{"compound": "conversion of adsorbed CH3CCH and adsorbed oxygen into adsorbed CH2CCH and adsorbed OH on Mo(110)", "method": "optB88-vdW//rev-vdW-DF2", "remark": "not checked against measurements", "energy of reaction with all species adsorbed separately [eV]": 1.28}
{"compound": "clean Ru(0001)", "system": "reaction HfCp(NMe2)3 → C11H22HfN3* + H* (by C-H scission; HfCp(NMe2)3 = (cyclopentadienyl)tris(dimethylamido)hafnium) at a full inhibitor layer of isopropanol (bound by iPrOH → C3H7O* + ½ H2; 3.8 per nm²), less one molecule per cell,, 1.57 nm² periodic slab model", "method": "r2SCAN+rVV10", "remark": "not checked against measurements; the inhibitors move aside, over an unknown barrier", "ΔE, separated reactants → adsorbed products [eV]": -1.65}